First-principles data

## aluminum orthotantalate (AlTaO4) [I41/a, #88]
hybrid DFT (HSE06) results
computed smallest direct band-gap energy E_g,dir: 5.33 eV

## Zr3Fe3Mn2Y4Ca4O24(2 0 -1) surface [Cc, #9]
DFT (r2SCAN) results
surface energy σ: 1.3 J/m2

## C28H2O10N28S4 [C2/m]
HSE06+D3 results
formation energy: 0.2 eV/atom

## CuAuCrO5 [C2/m]
r2SCAN+U results
net magnetic moment μ: 0.0 μ_B/atom